DFT results

Ge₅Si₂C (No. 8), neutral germanium-on-silicon antisite defect (site 2 of 2), 32-atom supercell, referenced to the pure elements / r2SCAN meta-GGA / formation energy E_f: 0.07 eV